In–P bond cleavage in InCl2(H2O)-PH2 (a cluster model of InP) by HF in aqueous solution, 3 additional explicit H₂O, etchant at 1 mol L⁻¹, path starting with binding of the new group at the metal center / LC-ωPBE-D3(BJ)/SMD//B3LYP-D4 (remark: this method missed its lab check; includes the metal's uptake of water; the metal may hold too few waters) / Gibbs energy ΔG of the post-reactive complex relative to the reactants at infinite separation (25 °C) 2.5 kJ mol⁻¹
aqueous cleavage of the B-N bond of B(OH)2-NHB(NH2)2 (a cluster model of boron nitride) by HF2⁻, 3 extra explicit H2O, [etchant] = 1 M, associative pathway / r2SCAN-D4/SMD//B3LYP-D4 (remark: this method missed its lab check) / Gibbs energy ΔG of the post-reactive complex relative to the reactants at infinite separation (25 °C) -17.4 kJ mol⁻¹
the aqueous cleavage of the Si-H bond of Si(OH)2F-H by F⁻, 3 further explicit waters, etchant at 1 mol/L, associative path / DLPNO-CCSD(T)/CBS//B3LYP-D4 plus ωB97M-V/SMD solvation (remark: this method missed its lab check) / Gibbs energy ΔG of the post-reactive complex relative to the reactants at infinite separation (25 °C) -89.3 kJ mol⁻¹
Si-Si bond-breaking attack of OH⁻(aq) on the Si(OH)3-SiH3 cluster model of silicon, 6 extra explicit H2O, [etchant] = 1 M, associative pathway / PBE0-D3(BJ)/SMD//B3LYP-D4 (remark: this method missed its lab check) / Gibbs energy ΔG of the post-reactive complex relative to the reactants at infinite separation (25 °C) -109.5 kJ mol⁻¹
aqueous cleavage of the Si-N bond of SiCl(OH)2-NHSiH3 (a cluster model of nitride with leftover Cl) by acid hydrolysis with H3O⁺, 3 extra explicit H2O, [etchant] = 1 M, associative pathway / LC-ωPBE-D3(BJ)/SMD//B3LYP-D4 (remark: this method missed its lab check) / Gibbs energy ΔG of the post-reactive complex relative to the reactants at infinite separation (25 °C) -23.0 kJ mol⁻¹
aqueous-phase Al–O bond scission by HF2⁻ in the aluminum silicate model cluster [Al(OH)3-OSi(OH)3]⁻, 3 additional explicit H₂O, etchant at 1 mol L⁻¹, path starting with binding of the new group at the metal center / ωB97M-V/C-PCM//B3LYP-D4 (remark: this method missed its lab check; continuum solvation is poor at so high a charge; includes the metal's uptake of water; the metal may hold too few waters; forms with a further bridge, which can be much lower, were left out) / Gibbs energy ΔG of the post-reactive complex relative to the reactants at infinite separation (25 °C) -5.0 kJ mol⁻¹
Ge–Cl bond cleavage in Ge(OH)3-Cl by H3PO4 in aqueous solution, 3 extra explicit H2O, [etchant] = 1 M, associative pathway / LC-ωPBE-D3(BJ)/SMD//B3LYP-D4 (remark: this method missed its lab check) / Gibbs energy ΔG of the post-reactive complex relative to the reactants at infinite separation (25 °C) 15.3 kJ mol⁻¹
the aqueous cleavage of the Si-Si bond of Si(SiH3)(CH3)(OH)-SiH3 (a cluster model of silicon with carbon) by OH⁻, 3 further explicit waters, etchant at 1 mol/L, associative path / LC-ωPBE-D3(BJ)/SMD//B3LYP-D4 (remark: this method missed its lab check) / Gibbs energy ΔG of the post-reactive complex relative to the reactants at infinite separation (25 °C) -87.0 kJ mol⁻¹
Si–Si bond cleavage by aqueous OH⁻ at the (100)-like Si(OH)F-Si edge site of the H-terminated Si10 cage cluster, 3 extra explicit H2O, [etchant] = 1 M, associative pathway / r2SCAN-D4/SMD//B3LYP-D4 (remark: this method missed its lab check) / Gibbs energy ΔG of the post-reactive complex relative to the reactants at infinite separation (25 °C) -110.9 kJ mol⁻¹
Si–O bond-breaking reaction of the SiO2 model cluster SiF3-OSiH3 with HF and HCl in water, associative mechanism, 3 additional explicit waters, preformed etchant complex at 1 mol/L / LC-ωPBE-D3(BJ)/SMD//B3LYP-D4 (remark: this method missed its lab check) / Gibbs energy ΔG of the post-reactive complex relative to the reactants at infinite separation (25 °C) 28.3 kJ mol⁻¹
the aqueous cleavage of the Si-N bond of Si(NH2)F2-NHSiH3 (a cluster model of silicon nitride) by OH⁻, 3 further explicit waters, etchant at 1 mol/L, associative path / r2SCAN-D4/SMD//B3LYP-D4 (remark: this method missed its lab check) / Gibbs energy ΔG of the post-reactive complex relative to the reactants at infinite separation (25 °C) -64.7 kJ mol⁻¹
aqueous cleavage of the Ge-Ge bond of Ge(OH)2-Ge on an edge of a ten-atom cage cut from germanium and capped with H, as on a (100) face (a cluster model of germanium) by HF, 3 extra explicit H2O, [etchant] = 1 M, associative pathway / LC-ωPBE-D3(BJ)/SMD//B3LYP-D4 (remark: this method missed its lab check) / Gibbs energy ΔG of the post-reactive complex relative to the reactants at infinite separation (25 °C) 12.8 kJ mol⁻¹
rupture of the Ti–N bond of Ti(OH)3-NHTi(OH)3 (a molecular model of the oxidised surface of titanium nitride) by the HF2⁻ anion in water, 3 additional explicit H₂O, etchant at 1 mol L⁻¹, path starting with binding of the new group at the metal center / PBE0-D3(BJ)/SMD//B3LYP-D4 (remark: this method missed its lab check; includes the metal's uptake of water; the metal may hold too few waters; forms with a further bridge, which can be much lower, were left out) / Gibbs energy ΔG of the post-reactive complex relative to the reactants at infinite separation (25 °C) -106.0 kJ mol⁻¹
aqueous cleavage of the Zn-O bond of Zn(OH)(H2O)2-OZn(OH)(H2O)2 (a cluster model of an oxide of In, Ga, Zn or Sn, such as IGZO or ITO) by two HF, 3 more waters included explicitly, 1 mol dm⁻³ etchant with its components already associated, metal first takes up the new ligand / ωB97M-V/SMD//B3LYP-D4 (remark: this method missed its lab check; includes the metal's uptake of water; the metal may hold too few waters; forms with a further bridge, which can be much lower, were left out) / Gibbs energy ΔG of the post-reactive complex relative to the reactants at infinite separation (25 °C) -59.2 kJ mol⁻¹
H3O⁺-assisted cleavage of the Si-Si bond in the silicon model cluster Si(SiH3)2(OH)-SiH3 by HF in water, associative mechanism, 3 additional explicit waters, preformed etchant complex at 1 mol/L / ωB97M-V/SMD//B3LYP-D4 (remark: this method missed its lab check; a structure keeps a stray imaginary mode) / Gibbs energy ΔG of the post-reactive complex relative to the reactants at infinite separation (25 °C) -88.6 kJ mol⁻¹
aqueous reaction Ge(OH)3-OH + HF (Ge-O bond cleavage), 3 extra explicit H2O, [etchant] = 1 M, associative pathway / LC-ωPBE-D3(BJ)/SMD//B3LYP-D4 (remark: this method missed its lab check) / Gibbs energy ΔG of the post-reactive complex relative to the reactants at infinite separation (25 °C) 3.6 kJ mol⁻¹